DFT results

Q: What does r2SCAN give for V_O close to the interface of SiO2 with unstrained Si0.25Ge0.75(001) (2.9 Å into the amorphous SiO2 from interface 2, at a site bonded to 2 Si) (remark: one site in one model; shallow levels aren't counted)?
A: The stable charge state across the Si0.25Ge0.75 band gap is 0.00 e.